First-principles data

With PBEsol, we obtain for O at the bcc Mo Σ3(110) twist grain boundary (one solute per 0.84 nm² of boundary area) (remark: the same calculation in r2SCAN missed its lab check) a minimum segregation energy over all sites, relative to an interstitial site in bulk Mo (negative if bound) of -1.41 eV.
With r2SCAN+rVV10, we obtain for initially clean m-ZrO2(-111) after O → 2 F exchange at 6.8 O sites per nm² (in-plane supercell area: 1.33 nm2) a modification-induced vacuum level shift, measured against the potential deep inside the slab of 2.20 eV.